Calculated properties

Calculations on Ca-doped GaN (P63mc, 2.78% of Ga sites substituted, 1.2×10²¹ cm⁻³) (periodic array of neutral dopants, at the undoped r2SCAN lattice, site symmetry 3m) with r²SCAN (remark: not checked against measurements) yield a mean nearest-neighbor distance of Ca of 2.220 Å, a shortest nearest-neighbor distance of Ca of 2.213 Å, a longest nearest-neighbor distance of Ca of 2.240 Å, a displacement of Ca from the lattice site of 0.10 Å, a magnetic moment per dopant of 1 μB and a mean nearest-neighbor distance of the replaced atom in the undoped host of 1.948 Å. Calculations on a Pd_Ge center in Ge (net spin 1 μB at charge -1 and 0 μB at charge -2) with DD-r2SCAN (remark: the spin is unsure; the carrier changes its orbital on the way; such barriers missed their lab check, and real ones can be far lower) yield a classical capture barrier from the configuration-coordinate curves (electron capture at charge -1) of 0.00 eV, a Marcus capture barrier (electron capture at charge -1) of 0.00 eV and a Marcus capture barrier (hole capture at charge -2) of 0.88 eV. Calculations on a short-circuited WSi₂(110)/wurtzite AlN(0001)/WSi₂(110) capacitor (8 cation planes thick, tetragonal WSi2 strained to fit the film, abrupt single-domain model, polarized from bottom to top, with one N vacancy in the outermost layer at the bottom interface, one per 75 Å², neutral cell, planes counted from the interface that the polarization points away from) with r2SCAN+rVV10 (remark: not checked against measurements; an electrode reconstructed) yield a mean cation Bader charge in cation plane 7 of 2.40 e and a mean cation Bader charge in cation plane 8 of 2.26 e. With r²SCAN, we obtain for low-density amorphous InGaZnO₄ (mass density 5.24 g/cm³) containing an Cl_i defect (at a site where it rests at charge -1 as a chloride ion, with Cl bonded to In at 2.60 Å, Fermi level at the conduction band minimum, against ½Cl2) (remark: a learned potential made the glass; not checked against measurements; one site in one model) a formation energy (charge -1) of -1.31 eV. With r2SCAN on HSE06 geometries, we obtain for Rh on Hf's site in monoclinic HfO2 (space group P21/c) (charge 0, spin 1/2, about C1 symmetry, nucleus: O with 1 Rh at 1.91 Å and 2 Hf at 2.09 to 2.16 Å, 1.91 Å from the atom with the most spin) (remark: in a test radical the isotropic part was over 25% off the all-electron value) an isotropic ¹⁷O hyperfine coupling a of -13.4 MHz and an axial ¹⁷O hyperfine coupling b (A∥ = a + 2b) of -19.1 MHz. Calculations on a Zn_Nb center in Nb₂N (space group P3̄1m) (rich limits set by the pure elements or spontaneous vacancies, ignoring other compounds) with r²SCAN (remark: not checked against measurements) yield a solution energy (Nb-rich, Zn from bulk Zn) of 2.27 eV and a solution energy (N-rich, Zn from bulk Zn) of 0.69 eV. With harmonic transition-state theory on optB88-vdW//rev-vdW-DF2, we obtain for the reaction Al(N(CH3)2)2(Cp)* → Al(N(CH3)2)2* + (Cp)* on Al-terminated RuAl(100) (remark: the same calculation in rev-vdW-DF2 missed its lab check on barriers; an adsorbate's ring lies on the surface, and has nearly left its metal) a log10 of the forward rate constant in s⁻¹ (200 °C) of 9.3, a log10 of the forward rate constant in s⁻¹ (300 °C) of 10.2 and a log10 of the forward rate constant in s⁻¹ (400 °C) of 10.8. With r2SCAN+rVV10, we obtain for a neutral O atom on As's site in c(4×4)β reconstruction of clean GaAs(001) (1.28 nm² cell) (remark: this method missed its lab check; includes a rearrangement of the surface) a segregation energy from the eighth atomic layer to the fourth atomic layer (negative if favourable) of -0.66 eV. With r²SCAN, we obtain for interstitial H in amorphous Al-Sn-Zn oxide (Al:Sn:Zn = 1:2:4) (charge +1, as a hydroxyl whose O is bonded to Zn at 1.99 Å, Sn at 2.11 Å, Sn at 2.48 Å, with the next O 1.68 Å from H) (remark: a learned potential made the glass; this method's wavenumbers just missed their lab check) a harmonic O-H stretch wavenumber of 3217 cm-1, a O-H bond length of 0.989 Å and a Bader charge of H of 0.63 e. Calculations on the reaction Mo(NH3)P(PF3)* → Mo(NH3)P* + PF3* on Mo/N-terminated β-Mo2N(001) with rev-vdW-DF2 (remark: this method puts whole depositions too far uphill) yield a reaction energy (each species adsorbed separately) of 0.18 eV. With r2SCAN on r2SCAN+rVV10 geometries, we obtain for a surface Si atom (bonded to 3 N, and to C of the adsorbate; 0.3 Å below the adsorbate-free surface's top heavy atom) beside reacted hexafluoroacetylacetone (enol) (split into C5HF6O2 (on N and Si) and H (on N)) on beta-Si₃N₄ (0001) (clean surface) (coverage 0.67 per nm²) (remark: the surface is metastable, as it has a lower form; other products may be lower) a Bader charge of Si (ground state) of 2.96 e and a Bader charge of Si (with the core hole, counting its charge) of 2.62 e. Calculations on a surface Zr atom (bonded to 7 O, and to S of the adsorbate; 1.5 Å below the adsorbate-free surface's top heavy atom) beside reacted MeSH (split into CH3S (on Zr) and H (on O)) on bare monoclinic ZrO2(-111) (coverage 0.75 per nm²) with PBEsol ΔSCF on r2SCAN+rVV10 geometries (remark: its lab check passed, but had no case like this; its calibration, in a metal, may not carry over; other products may be lower; less sure for a transition metal in a compound) yield a core-level Zr 3d5/2 binding energy (from the vacuum level of the adsorbate-free surface, calibrated to one measured line) of 186.43 eV. Calculations on the recoil ejection of O from the surface of bare anatase TiO2(101) (kick 25° from the outward normal at a random open azimuth to the O atom, which has 2 O-Ti bonds to the surface and is outermost, 1.16 nm² cell at 0 K) with r2SCAN molecular dynamics (remark: not checked against measurements; from the kinematics of one elastic head-on hit from behind, so not a sputtering threshold) yield a minimum He ion energy to give the threshold recoil of 14.5 eV, a minimum Ne ion energy to give the threshold recoil of 9.41 eV, a minimum Ar ion energy to give the threshold recoil of 11.4 eV, a minimum Kr ion energy to give the threshold recoil of 17.2 eV, a minimum Xe ion energy to give the threshold recoil of 24.0 eV and a minimum electron energy to give the threshold recoil of 63.7 keV. With optB88-vdW//rev-vdW-DF2, we obtain for CO adsorbed on (110)-oriented, Al/Ni-terminated NiAl after predeposition of 12.8 Al atoms per nm² (0.94 nm² cell) (remark: the same calculation in rev-vdW-DF2 missed its lab check on clean surfaces; the surface itself rearranges) an adsorption energy (negative if bound) of -0.81 eV and a change in adsorption energy from the clean surface (positive if weaker) of 0.42 eV. Calculations on a C atom (in C6H18HfN3; bonded to 3 H and N; one of 6 alike) of the adsorbed product of the step Hf(NMe2)4 → Hf(NMe2)3* + NMe2* on bare Pt(111) (coverage 0.94 per nm²) with RPBE ΔSCF on r2SCAN+rVV10 geometries (remark: not checked against measurements; the program warned about the relaxation's electronic state; the product may have lower forms; the hole is probably overscreened in this small cell; a charge-transfer final state, so the main line may lie higher) yield a core-level C 1s binding-energy shift (relative to C bonded to 3 H and N in gaseous Hf(NMe2)4, a mean over 8 such atoms, after adding the adsorbate-free surface's work function) of 0.39 eV. With RPBE on r2SCAN geometries, we obtain for a Fe_Ta center in Ta₅N₆ (space group P6₃/mcm) (the lowest of the inequivalent sites) (remark: not checked against measurements) a solution energy (against bulk Fe and bulk Ta) of 1.39 eV. With rev-vdW-DF2, we obtain for SiH₂Cl₂ on diazabutadiene-precovered (0.7 iPr-dad nm⁻²) Si-terminated CoSi₂(111) (1.49 nm² cell, iPr-dad: 1,4-diisopropyl-1,4-diazabutadiene) a net Bader charge on the adsorbate of -0.05 e, a work function change on adsorption of 0.07 eV and a highest harmonic wavenumber of the adsorbate of 2202 cm-1. With HSE06 at r2SCAN's lattice, we obtain for the Sn_Ga-B_Ga associate in GaN (charge +1, C1 symmetry, local vibrational mode: the 2nd highest of 7) (remark: may lie within the host's longitudinal optical band) a harmonic wavenumber of 774 cm-1. With r²SCAN, we obtain for an O atom (neighbours Ga at 1.84 Å (which has 4 O), Ga at 1.89 Å (5 O), Ga at 2.13 Å (5 O); 2.47 Å from the defect) at an O vacancy with one H 2.9 Å away (charge -1; as H on metal; the missing O was bonded to 3 Ga; the metals nearest to the vacant site are Ga at 1.3 Å, Ga at 1.6 Å, Ga at 2.6 Å, Ga at 3.5 Å and Ga at 3.5 Å) in amorphous Ga₂O₃ (a-Ga₂O₃) (remark: such values missed their lab check; a learned potential made the glass; metals trap two of the electrons) a quadrupole coupling C_Q of ¹⁷O of -2.99 MHz and a field-gradient asymmetry η of 0.87. Calculations on HCHO(ads) → HCO(ads) + H(ads) on Mo(110) at a CH₂CHCH₂ precoverage of 2.7 nm⁻² (1.12 nm² cell) with harmonic transition-state theory on r2SCAN+rVV10//rev-vdW-DF2 (remark: the same calculation in rev-vdW-DF2 missed its lab check on clean surfaces' barriers) yield a log10 of the forward rate constant in s⁻¹ (200 °C) of 8.9, a log10 of the forward rate constant in s⁻¹ (300 °C) of 9.7, a log10 of the forward rate constant in s⁻¹ (400 °C) of 10.2 and a log10 of the backward rate constant in s⁻¹ (300 °C, per site at unit coverages) of 2.6. Calculations on the etch step (*NH)Si(CH3)3 + HCl(g) → *NH2 + SiCl(CH3)3(g) (HCl breaking the last Si-N back bond) on α-cristobalite SiO2(101) with 4.9 single silanols per nm² (1.63 nm² cell) with r2SCAN+rVV10 (remark: not checked against measurements) yield a reaction energy (from the separated reactants to the separated products) of -0.33 eV, a reaction energy (from the separated reactants to the adsorbed products, before desorption) of -0.79 eV and a desorption energy of the gaseous product of 0.46 eV. Calculations on the N_O-Al_Zr associate in ordered Hf₀.₅Zr₀.₅O₂ (space group Pc) (polar orthorhombic phase, Hf and Zr in alternate (001) planes, charge +3, spin 1/2, on the O site with 1 Hf and 2 Zr at a mean 2.11 Å, about C1 symmetry, nucleus: Al with 4 O at 1.79 to 1.90 Å, 1 N at 1.94 Å, 1 Hf at 2.92 Å and 1 Zr at 2.92 Å, part of the defect, 1.94 Å from the atom with the most spin) with PBEsol on HSE06 geometries yield a quadrupole coupling eQVzz/h of ²⁷Al of 12.4 MHz and a net spin on the atom (in its Voronoi cell) of 0.018 electrons. With r2SCAN ΔSCF on HSE06 geometries, we obtain for an added F atom (bonded to 1 Al at 1.80 Å and 1 In at 2.12 Å with an angle of 128°; 0.8 Å into the amorphous In3GaZn2O8 from the interface) at an O vacancy with added 2 F (charge 0; 0.7 Å into the amorphous In3GaZn2O8 from the interface) in a stack of a-Al₂O₃-coated a-In₃GaZn₂O₈ (remark: atoms' shifts narrowly missed their lab check; one small model of the interface) a core-level F 1s binding energy (from the valence band maximum of amorphous In3GaZn2O8, calibrated to one measured line) of 683.69 eV. Calculations on an O atom (bonded to 4 Zn at 1.94 to 2.03 Å) in amorphous oxide of Ga and Zn in the atomic ratio 1:2 (defect-free, quenched sample 5) with r²SCAN (remark: such values missed their lab check; a learned potential made the glass) yield a quadrupole coupling C_Q of ¹⁷O of 1.33 MHz and a field-gradient asymmetry η of 0.51.